HSEsol run on Ca8Ga12O25(O2) (space group R3m) finished: magnetic moment per atom = 0.0 μB/atom